First-principles data

crystal	symmetry	theory	result
Fr2OsBrClF4	No. 42	r2SCAN	me* along c 12 mₑ; electron mass parallel to the a-axis 48 mₑ
NaCa2PuTe4	No. 10	r2SCAN+rVV10	me* at 2° from [101] 4.6 mₑ; electron m* (∥ b) 16 mₑ
MnGeOSe	No. 14	r2SCAN	electron m* at 4° relative to the a axis 1.1 mₑ; electron m* (∥ b) 1.3 mₑ; electron m* at 4° relative to the a–b plane normal 1.7 mₑ
Gd6BCl12	R-3	r2SCAN+rVV10	me* (∥ ab) 1.4 mₑ; me* along c 2.3 mₑ
K2Mo3As4O20	C2/c	r2SCAN	electron m* (∥ b) 3.6 mₑ; me* at 10° from the (100) plane normal 5.9 mₑ; effective mass mn* for electrons 10° away from the c axis 16 mₑ
Ca2BiSbO6	No. 146	r2SCAN	me* (∥ ab) 0.80 mₑ; me* along c 0.56 mₑ
CdCl6	No. 2	r2SCAN+rVV10	electron effective mass along [110] 0.26 mₑ; electron m* at 23° relative to the a axis 16 mₑ
Rb2AuAs	No. 63	r2SCAN+rVV10	me* along c 0.19 mₑ; electron mass parallel to the a-axis 0.56 mₑ; electron m* (∥ b) 0.75 mₑ
C15H14BrN3O2S	No. 2	r2SCAN+rVV10	me* at 31° from the (100) plane normal 2.6 mₑ; me* at 6° from [1−1−1] 6.7 mₑ; me* at 22° from [11−1] 19 mₑ
BaMn2(PO4)2	No. 142	r2SCAN+U	me* (∥ ab) 0.77 mₑ; me* along c 0.70 mₑ
CaMnF4	No. 125	r2SCAN+U	me* (∥ ab) 0.55 mₑ; me* along c 0.56 mₑ
C9H9N5O	P-1	r2SCAN+rVV10	me* at 12° from [1−1−1] 2.0 mₑ; me* at 21° from [110] 3.9 mₑ; me* at 25° from [1−11] 28 mₑ